Simulation summary

[DFT-PBEsol] rhombohedral Pb2SSe [R-3m, No. 166], neutral V_Pb defect, 28-atom supercell: average outward relaxation of the first-neighbor shell around the defect = 0.106 angstrom, maximum atomic displacement in the host lattice = 0.156 angstrom